Computed values

We ran r²SCAN+U on modified pyrochlore RbFe2F6 and found that its compression modulus is 41 GPa.
We ran r²SCAN+U on Zn7FeScO10 (space group #6) and found that its magnetic moment per atom is 0.00 μB per atom.
We ran DFT-r2SCAN on AlSi3N5 (space group #14) and found that its D_calc is 3.13 g/cm3, its energy above the convex hull of competing phases is 50 meV atom⁻¹ and its cohesive energy is 5.93 eV atom⁻¹.
We ran DFT-r2SCAN on CaMnTiN3 (space group #63) and found that its average volume per atom is 12.0 A^3/atom.
When Na15CaIn4O9F11 (space group #160) is calculated with DFT-r2SCAN, the formation enthalpy is -2.51 eV atom⁻¹.
We ran a learned potential, Reuss's bound at 300 K, on a structure that the potential relaxed and DFT didn't on ZrNbO3N (space group P21) and found that its Reuss-averaged bulk modulus B_R at 300 K (ML potential) is 216.9 GPa.
When orthorhombic GeS2 (space group Fdd2) is calculated with r²SCAN+rVV10, the D_calc is 2.99 g/cm3, the energy above the convex hull of competing phases is 6 meV atom⁻¹ and the cohesive energy is 3.80 eV atom⁻¹. Experimentally, it has a density of 2.94 g/cm³ (orthorhombic, 287 K). Experimentally, GeS2 (phase not stated) has a cohesive energy of 3.63 eV per atom (heats of formation).
We ran DFT-r2SCAN on Ca3Ti2VN6 (space group #2) and found that its compression modulus is 132 GPa.